First-principles data

r²SCAN gives AgBaGe2Pd (space group I-4m2) a wavelength of the dip in reflectivity of 510 nm and a dip reflectivity R_dip of 36 %.
r²SCAN gives Ti2Ir3In (space group P4/mmm) a wavelength of the dip in reflectivity of 570 nm and a dip reflectivity R_dip of 51 %.
r²SCAN predicts that B2Mn3Y (space group P6/mmm) has a wavelength of the dip in reflectivity of 390 nm and a dip reflectivity R_dip of 39 %.
r²SCAN predicts that HfInPdRh (space group F-43m) has a wavelength of the dip in reflectivity of 600 nm and a dip reflectivity R_dip of 31 %.